DFT results

At the GGA-PBEsol level, Hf6GeSi in Pm-3 shows an average volume per atom of 19 Å³/atom.
At the GFN1-xTB (tight binding) level, Ag1 Cl6 Cu1 in R-3 (at a pressure of 1.5 GPa) shows an average volume per atom of 21 Å³/atom.
At the GGA-PBEsol level, Hf2VCr2N5 in R3m (remark: doubtful) shows an average volume per atom of 10 Å³/atom.
According to PET-OMAD-S+D3(BJ) (machine-learned potential), Al1 Bi1 Hf1 Pt2 Zr1 in I-4 has an average volume per atom of 20 Å³/atom.
According to PET-OMAD-S (machine-learned potential), Bi1 In1 Se2 in R3m (R3m site ordering, fraction of unlike pairs = 40%) has an average volume per atom of 28 Å³/atom.
At the PET-MAD-S 1.6 (machine-learned potential) level, Ag2 Ca1 Ga4 Y1 in Amm2 shows an average volume per atom of 20 Å³/atom.
At the r²SCAN level, Al1 As1 Ga6 Sb6 in R3m (ε<sub>biax</sub> = +2% in the (0001) plane) shows an average volume per atom of 29 Å³/atom.
According to GGA-PBEsol, Sc4SiSe2S in Cmmm has an average volume per atom of 19 Å³/atom.
According to r²SCAN, Cu6 Mn1 Ta1 in P4/mmm has an average volume per atom of 13 Å³/atom.
According to r²SCAN, Ga5 Pt1 Sc3 in P-62m has an average volume per atom of 17 Å³/atom.
At the GGA-PBEsol level, Sc3Y2Ga2N7 in R3m shows an average volume per atom of 12 Å³/atom.
According to r²SCAN, Cu2 Ir4 Ti1 Zr1 in P4/mmm has an average volume per atom of 14 Å³/atom.